MgNbRuIn (F-43m)
functional: r2SCAN
11 component of the elastic stiffness tensor in Voigt notation: 190 GPa
12 component of the elastic stiffness tensor in Voigt notation: 134 GPa
44 component of the elastic stiffness tensor in Voigt notation: 73.7 GPa

C8H14N4OS (P-1)
functional: r2SCAN+rVV10
24 component of the elastic stiffness tensor in Voigt notation: 0.5 GPa
25 component of the elastic stiffness tensor in Voigt notation: -0.8 GPa
26 component of the elastic stiffness tensor in Voigt notation: -0.4 GPa
34 component of the elastic stiffness tensor in Voigt notation: 1.6 GPa
35 component of the elastic stiffness tensor in Voigt notation: 3.0 GPa
36 component of the elastic stiffness tensor in Voigt notation: 0.0 GPa

CuNi2TeO6 (P1)
functional: r2SCAN+U
45 component of the elastic stiffness tensor in Voigt notation: -4.3 GPa
46 component of the elastic stiffness tensor in Voigt notation: -7.2 GPa
56 component of the elastic stiffness tensor in Voigt notation: -13.4 GPa

AgGaSnS4 (I-4)
functional: r2SCAN+rVV10
16 component of the elastic stiffness tensor in Voigt notation: -0.2 GPa

Sr2MgRh4P3 (P-4m2)
functional: r2SCAN
11 component of the elastic stiffness tensor in Voigt notation: 186 GPa
12 component of the elastic stiffness tensor in Voigt notation: 91.9 GPa
13 component of the elastic stiffness tensor in Voigt notation: 100 GPa
33 component of the elastic stiffness tensor in Voigt notation: 187 GPa
44 component of the elastic stiffness tensor in Voigt notation: 61.8 GPa
66 component of the elastic stiffness tensor in Voigt notation: 67.4 GPa

Ca2MgTeO6 (C2/m)
functional: r2SCAN
44 component of the elastic stiffness tensor in Voigt notation: 69.3 GPa
55 component of the elastic stiffness tensor in Voigt notation: 79.1 GPa
66 component of the elastic stiffness tensor in Voigt notation: 50.7 GPa
15 component of the elastic stiffness tensor in Voigt notation: -15.2 GPa
25 component of the elastic stiffness tensor in Voigt notation: -2.4 GPa
35 component of the elastic stiffness tensor in Voigt notation: -20.3 GPa

HfZr2CoRh2Al3 (Amm2)
functional: r2SCAN
11 component of the elastic stiffness tensor in Voigt notation: 177 GPa
12 component of the elastic stiffness tensor in Voigt notation: 145 GPa
13 component of the elastic stiffness tensor in Voigt notation: 140 GPa
22 component of the elastic stiffness tensor in Voigt notation: 228 GPa
23 component of the elastic stiffness tensor in Voigt notation: 108 GPa
33 component of the elastic stiffness tensor in Voigt notation: 226 GPa

Zr5FeSb3 (P6_3/mcm)
functional: r2SCAN
11 component of the elastic stiffness tensor in Voigt notation: 220 GPa
12 component of the elastic stiffness tensor in Voigt notation: 83.6 GPa
13 component of the elastic stiffness tensor in Voigt notation: 58.3 GPa
33 component of the elastic stiffness tensor in Voigt notation: 236 GPa
44 component of the elastic stiffness tensor in Voigt notation: 59.8 GPa